Simulation summary

Task: estimate the r2SCAN meta-GGA result for Ca3La3Au4 [No. 38].
Answer: electronic DOS at the Fermi energy 0.90 per eV per atom

Q: What does r2SCAN meta-GGA give for Y6SnS5 [No. 12]?
A: The electronic DOS at the Fermi energy is 0.36 per eV per atom.

Q: What does r2SCAN meta-GGA give for Y2Rh5SnSi2 [P4/mbm]?
A: The electronic DOS at the Fermi energy is 0.44 per eV per atom.

Task: estimate the r2SCAN meta-GGA result for KMnUS3 [No. 63].
Answer: electronic DOS at the Fermi energy 0.19 per eV per atom